Computed values

ordered Hf$_{0.5}$Zr$_{0.5}$O$_{2}$ [P$\bar{1}$, triclinic], Sr$_{Hf}$, ordered alloy, under the most favorable growth conditions for the defect, Δμ_Sr = -5.72 eV and Δμ_Hf = -9.21 eV relative to the elemental phases
functional: r²SCAN with HSE06 band edges
remark: not checked against measurements
formation energy at the VBM for charge state 0: 4.49 eV
formation energy at the VBM for charge state -2: 6.75 eV
defect formation energy E^f for a mid-gap Fermi level: 1.37 eV

MgZn3Se4 [P-43m], Sb on Zn's site, an ordered alloy, in the growth that favours it most, with chemical potentials relative to the elements of 0 eV for Sb and -1.21 eV for Zn
functional: r²SCAN with HSE06 band edges
remark: not checked against measurements
formation energy at the VBM for charge state +2: -0.31 eV
formation energy at the VBM for charge state +1: 0.08 eV
formation energy at the VBM for charge state 0: 2.02 eV
formation energy at the VBM for charge state -1: 4.50 eV
defect formation energy E^f for a mid-gap Fermi level: 1.40 eV

Cu$_{2}$O [Pn$\bar{3}$m, cubic], Mn$_{i}$, chemical potentials referenced to the elemental phases
functional: HSE
remark: a lower state may be missing; a hybrid suits this metal reservoir poorly; not checked against measurements
formation energy at the VBM for charge state +2: -0.35 eV

rhombohedral Sb2Te3 [R-3m], Sr on Sb's site, in the growth that favours it most, with chemical potentials relative to the elements of -4.04 eV for Sr and -0.33 eV for Sb
functional: r²SCAN+rVV10 with HSE06 band edges + a hydrogenic model with r²SCAN's band mass
remark: an unsure finite-size correction; not checked against measurements
formation energy at the VBM for charge state 0: 0.63 eV

cristobalite-like GeSe$_{2}$ [I$\bar{4}$2d, tetragonal], Au$_{Ge}$, chemical potentials referenced to the elemental phases
functional: HSE
remark: not checked against measurements
formation energy at the VBM for charge state -3: 7.54 eV

orthorhombic Sb$_{2}$S$_{3}$, F$_{S}$, 4c site, 3 Sb neighbors, mean distance 2.75 Å, chemical potentials giving the lowest formation energy: Δμ(F) = -3.35 eV, Δμ(S) = -0.53 eV (elemental references)
functional: r²SCAN+rVV10 with HSE06 band edges
remark: not checked against measurements
formation energy at the VBM for charge state +1: -0.52 eV
formation energy at the VBM for charge state 0: 0.90 eV
formation energy at the VBM for charge state -1: 2.18 eV
defect formation energy E^f for a mid-gap Fermi level: 0.39 eV

2H-MoSe$_{2}$, C$_{Mo}$, at the chemical-potential limit giving the lowest formation energy, Δμ(C) = 0 eV, Δμ(Mo) = -2.27 eV (elemental references)
functional: r²SCAN+rVV10 with HSE06 band edges
remark: not checked against measurements
formation energy at the VBM for charge state -3: 8.69 eV

tetragonal BaTiO$_{3}$ [P4mm, tetragonal], Gd$_{Ti}$, chemical potentials referenced to the elemental phases
functional: HSE
remark: the perfect host is probably unstable at 0 K; a hybrid suits this metal reservoir poorly; the guest's 4f shell is frozen; not checked against measurements
formation energy at the VBM for charge state +1: 2.22 eV

B-Nb2O5 [C2/c], Sr on Nb's site, in the growth that favours it most, with chemical potentials relative to the elements of -6.87 eV for Sr and -7.36 eV for Nb
functional: r²SCAN with HSE06 band edges
remark: not checked against measurements
formation energy at the VBM for charge state +3: 1.40 eV
formation energy at the VBM for charge state +2: 2.61 eV
formation energy at the VBM for charge state +1: 3.62 eV
formation energy at the VBM for charge state 0: 5.19 eV
formation energy at the VBM for charge state -1: 6.88 eV
formation energy at the VBM for charge state -2: 9.40 eV

ordered Mg$_{0.125}$Zn$_{0.875}$Se [F$\bar{4}$3m, cubic], Al$_{i}$, alloy with ordered site occupancies, growth conditions best suited to forming the defect, μ_Al − μ_Al(elemental) = -0.07 eV
functional: r²SCAN with HSE06 band edges
remark: a lower state may be missing; not checked against measurements
formation energy at the VBM for charge state +2: -0.27 eV

zinc-blende ZnSe [F$\bar{4}$3m, cubic], Rh$_{Zn}$, at the chemical-potential limit giving the lowest formation energy, Δμ(Rh) = -0.02 eV, Δμ(Zn) = -0.85 eV (elemental references)
functional: r²SCAN with HSE06 band edges
remark: not checked against measurements
formation energy at the VBM for charge state +2: 0.97 eV
formation energy at the VBM for charge state +1: 1.07 eV
formation energy at the VBM for charge state 0: 1.59 eV
formation energy at the VBM for charge state -1: 3.51 eV
formation energy at the VBM for charge state -2: 6.28 eV
defect formation energy E^f for a mid-gap Fermi level: 1.59 eV

luzonite Ga3AlAs4 [P-43m], Fe on Al's site, an ordered alloy, in the growth that favours it most, with chemical potentials relative to the elements of 0 eV for Fe and -1.03 eV for Al
functional: r²SCAN with HSE06 band edges
remark: not checked against measurements
formation energy at the VBM for charge state +1: 1.23 eV
formation energy at the VBM for charge state 0: 0.92 eV
formation energy at the VBM for charge state -1: 1.73 eV
formation energy at the VBM for charge state -2: 3.42 eV
defect formation energy E^f for a mid-gap Fermi level: 0.89 eV

ZrO$_{2}$ [Pca2$_{1}$, orthorhombic], Ba$_{Zr}$, at the chemical-potential limit giving the lowest formation energy, Δμ(Ba) = -5.69 eV, Δμ(Zr) = -8.99 eV (elemental references)
functional: r²SCAN with HSE06 band edges
remark: not converged with the cell's size; not checked against measurements
formation energy at the VBM for charge state 0: 5.03 eV

zinc-blende InSb, Rh$_{In}$, at the chemical-potential limit giving the lowest formation energy, Δμ(Rh) = -1.05 eV, Δμ(In) = -0.17 eV (elemental references)
functional: r²SCAN+rVV10 with HSE06 band edges
remark: an unsure finite-size correction; the defect may not keep this charge in a larger cell; not checked against measurements
formation energy at the VBM for charge state +1: 2.80 eV

ordered GeSe$_{0.25}$S$_{0.75}$ [P$\bar{1}$, triclinic], Ta$_{i}$, alloy with ordered site occupancies, growth conditions best suited to forming the defect, μ_Ta − μ_Ta(elemental) = -2.44 eV
functional: r²SCAN+rVV10 with HSE06 band edges
remark: a lower state may be missing; not checked against measurements
formation energy at the VBM for charge state +4: 2.05 eV
formation energy at the VBM for charge state +3: 2.36 eV
formation energy at the VBM for charge state +2: 3.12 eV
formation energy at the VBM for charge state +1: 3.90 eV
formation energy at the VBM for charge state 0: 4.82 eV
formation energy at the VBM for charge state -1: 5.75 eV

ordered Mg$_{0.75}$Cd$_{0.25}$Te [P$\bar{4}$3m, cubic], Co$_{Mg}$, ordered alloy, under the most favorable growth conditions for the defect, Δμ_Co = 0 eV and Δμ_Mg = -1.75 eV relative to the elemental phases
functional: r²SCAN+rVV10 with HSE06 band edges
remark: not converged with the cell's size; not checked against measurements
formation energy at the VBM for charge state +1: 0.58 eV

B-Ta$_{2}$O$_{5}$, Mo$_{Ta}$, at the chemical-potential limit giving the lowest formation energy, Δμ(Mo) = -1.09 eV, Δμ(Ta) = -4.25 eV (elemental references)
functional: r²SCAN with HSE06 band edges
remark: the defect may not keep this charge in a larger cell; not checked against measurements
formation energy at the VBM for charge state -5: 22.84 eV

ordered In$_{0.75}$Al$_{0.25}$As [P$\bar{4}$3m, cubic], Pt$_{i}$, alloy with ordered site occupancies, growth conditions best suited to forming the defect, μ_Pt − μ_Pt(elemental) = -1.24 eV
functional: r²SCAN+rVV10 with HSE06 band edges
remark: a lower state may be missing; the defect may not keep this charge in a larger cell; not checked against measurements
formation energy at the VBM for charge state +3: 3.11 eV

InAl3P4 [P-43m], interstitial Ag, an ordered alloy, in the growth that favours it most, with chemical potentials relative to the elements of 0 eV for Ag
functional: r²SCAN with HSE06 band edges
remark: a lower state may be missing; not checked against measurements
formation energy at the VBM for charge state +1: 0.65 eV
formation energy at the VBM for charge state -1: 5.38 eV
defect formation energy E^f for a mid-gap Fermi level: 1.85 eV

α-quartz SiO2 [P3221], S on O's site, in the growth that favours it most, with chemical potentials relative to the elements of -1.14 eV for S and -4.53 eV for O
functional: r²SCAN with HSE06 band edges
remark: the defect may not keep this charge in a larger cell; an unsure finite-size correction; not checked against measurements
formation energy at the VBM for charge state +3: -1.16 eV

3C-GaP, Pt$_{i}$, best-case growth conditions for incorporation, μ_Pt = -1.09 eV with the elemental standard state as zero
functional: r²SCAN with HSE06 band edges
remark: a lower state may be missing; not checked against measurements
formation energy at the VBM for charge state +2: 2.51 eV
formation energy at the VBM for charge state +1: 2.65 eV
formation energy at the VBM for charge state 0: 3.10 eV
defect formation energy E^f for a mid-gap Fermi level: 3.10 eV

HfSiO$_{4}$ [I4$_{1}$/amd, tetragonal], Gd$_{Si}$, chemical potentials referenced to the elemental phases
functional: HSE
remark: the guest's 4f shell is frozen; not checked against measurements
formation energy at the VBM for charge state -1: 7.25 eV

normal spinel MgAl$_{2}$O$_{4}$, Si$_{i}$, best-case growth conditions for incorporation, μ_Si = 0 eV with the elemental standard state as zero
functional: r²SCAN with HSE06 band edges
remark: a lower state may be missing; not checked against measurements
formation energy at the VBM for charge state +2: -1.08 eV
formation energy at the VBM for charge state +1: 4.49 eV
formation energy at the VBM for charge state 0: 9.53 eV
formation energy at the VBM for charge state -1: 15.66 eV
formation energy at the VBM for charge state -2: 21.98 eV

ordered Mg$_{0.5}$Zn$_{0.5}$O [Pmc2$_{1}$, orthorhombic], F$_{i}$, alloy with ordered site occupancies, growth conditions best suited to forming the defect, μ_F − μ_F(elemental) = -3.34 eV
functional: r²SCAN with HSE06 band edges + a polaron self-interaction correction
remark: a lower state may be missing; the host itself is unstable; the chemical potentials are unsure; not checked against measurements
formation energy at the VBM for charge state 0: 2.69 eV